r²SCAN+rVV10 run on C3H9ClN2O2 [P21] finished: second-order elastic constant C11 = 37.1 GPa, second-order elastic constant C12 = 24.8 GPa, second-order elastic constant C13 = 11.2 GPa, second-order elastic constant C22 = 33.6 GPa, second-order elastic constant C23 = 14.8 GPa, second-order elastic constant C33 = 26.2 GPa
r2SCAN meta-GGA run on CaGeO3 wollastonite [P-1] finished: second-order elastic constant C44 = 51.9 GPa, second-order elastic constant C55 = 22.3 GPa, second-order elastic constant C66 = 38.9 GPa, second-order elastic constant C14 = -0.3 GPa, second-order elastic constant C15 = 4.5 GPa, second-order elastic constant C16 = -0.9 GPa
r2SCAN meta-GGA run on Ti8C3N2 [C2/m] finished: second-order elastic constant C44 = 81.8 GPa, second-order elastic constant C55 = 86.2 GPa, second-order elastic constant C66 = 154 GPa, second-order elastic constant C15 = 13.4 GPa, second-order elastic constant C25 = -8.5 GPa, second-order elastic constant C35 = 2.8 GPa
r²SCAN+U run on monoclinic manganese metagermanate finished: second-order elastic constant C11 = 192 GPa, second-order elastic constant C12 = 85.3 GPa, second-order elastic constant C13 = 80.6 GPa, second-order elastic constant C22 = 157 GPa, second-order elastic constant C23 = 93.8 GPa, second-order elastic constant C33 = 227 GPa